According to r²SCAN, SrZn3Ti4O12 (Im-3) has a principal EFG component Vzz at the Sr site of 0.00 ×10²¹ V/m², a principal EFG component Vzz at the Zn site of 14.7 ×10²¹ V/m², an EFG asymmetry parameter η at the Zn site of 0.06, a magnitude of the Zn quadrupole coupling constant of 43.4 MHz, a max. NQR freq. (Zn) of 13.0 MHz and a principal EFG component Vzz at the Ti site of 0.012 ×10²¹ V/m².
At the r²SCAN level, SrCu4Sb2 (R-3m) shows a principal EFG component Vzz at the Sr site of -1.50 ×10²¹ V/m², an EFG asymmetry parameter η at the Sr site of 0.00, a magnitude of the Sr quadrupole coupling constant of 11.0 MHz and a max. NQR freq. (Sr) of 1.84 MHz.
At the r²SCAN level, Ag3SnSb (P21/m, monoclinic) shows a principal EFG component Vzz at the Sn site of 6.38 ×10²¹ V/m², an EFG asymmetry parameter η at the Sn site of 0.55, a principal EFG component Vzz at the Sb site of 6.75 ×10²¹ V/m², an EFG asymmetry parameter η at the Sb site of 0.63, a magnitude of the Sb quadrupole coupling constant of 88.7 MHz and a max. NQR freq. (Sb) of 25.0 MHz.
According to r²SCAN, BaCoAm2S5 (I4/mcm, tetragonal) has a principal EFG component Vzz at the Ba site of -3.07 ×10²¹ V/m², an EFG asymmetry parameter η at the Ba site of 0.00, a magnitude of the Ba quadrupole coupling constant of 17.5 MHz, a max. NQR freq. (Ba) of 8.75 MHz, a principal EFG component Vzz at the Co site of -8.37 ×10²¹ V/m² and an EFG asymmetry parameter η at the Co site of 0.00.
At the r²SCAN level, BaAgIn2Sn (Imm2) shows a principal EFG component Vzz at the Sn site of -6.55 ×10²¹ V/m² and an EFG asymmetry parameter η at the Sn site of 0.63.
According to r²SCAN+U, Sr4ScV3O12 (I4/mmm, tetragonal) has a principal EFG component Vzz at the Sr site of 1.25 ×10²¹ V/m², an EFG asymmetry parameter η at the Sr site of 0.86, a magnitude of the Sr quadrupole coupling constant of 9.25 MHz, a max. NQR freq. (Sr) of 1.45 MHz, a principal EFG component Vzz at the Sc site of 0.20 ×10²¹ V/m² and an EFG asymmetry parameter η at the Sc site of 0.00.
At the r²SCAN level, Ba3Sr4Ag4 (Immm) shows a principal EFG component Vzz at the Sr site of 1.81 ×10²¹ V/m², an EFG asymmetry parameter η at the Sr site of 0.43, a magnitude of the Sr quadrupole coupling constant of 13.3 MHz and a max. NQR freq. (Sr) of 2.19 MHz.
At the r²SCAN+rVV10 level, BaIn2Bi (Cmcm, orthorhombic) shows a principal EFG component Vzz at the Ba site of -0.84 ×10²¹ V/m², an EFG asymmetry parameter η at the Ba site of 0.20, a magnitude of the Ba quadrupole coupling constant of 4.80 MHz, a max. NQR freq. (Ba) of 2.42 MHz, a principal EFG component Vzz at the Bi site of -66.9 ×10²¹ V/m² and an EFG asymmetry parameter η at the Bi site of 0.40.
At the r²SCAN+U level, YCrO4 (yttrium chromate(V)) (I4122, tetragonal) shows a principal EFG component Vzz at the O site of -4.24 ×10²¹ V/m², an EFG asymmetry parameter η at the O site of 0.98, a magnitude of the O quadrupole coupling constant of 2.62 MHz and a max. NQR freq. (O) of 0.696 MHz.
According to r²SCAN+rVV10, Mg4MnTe4Se (I-4, tetragonal) has a principal EFG component Vzz at the Mg site of -0.32 ×10²¹ V/m², an EFG asymmetry parameter η at the Mg site of 0.35, a magnitude of the Mg quadrupole coupling constant of 1.56 MHz, a max. NQR freq. (Mg) of 0.458 MHz, a principal EFG component Vzz at the Mn site of 0.085 ×10²¹ V/m² and an EFG asymmetry parameter η at the Mn site of 0.00.
At the r²SCAN+rVV10 level, AgS2IO8 (C2/m, monoclinic) shows a principal EFG component Vzz at the Ag site of -9.26 ×10²¹ V/m², an EFG asymmetry parameter η at the Ag site of 0.14, a principal EFG component Vzz at the S site of -5.21 ×10²¹ V/m², an EFG asymmetry parameter η at the S site of 0.42, a magnitude of the S quadrupole coupling constant of 8.74 MHz and a max. NQR freq. (S) of 4.50 MHz.
According to r²SCAN, Rb4CePa3O12 (Im-3m, cubic) has a principal EFG component Vzz at the Rb site of -0.06 ×10²¹ V/m², an EFG asymmetry parameter η at the Rb site of 0.00, a magnitude of the Rb quadrupole coupling constant of 0.206 MHz, a max. NQR freq. (Rb) of 0.103 MHz and a principal EFG component Vzz at the Ce site of 0.00 ×10²¹ V/m².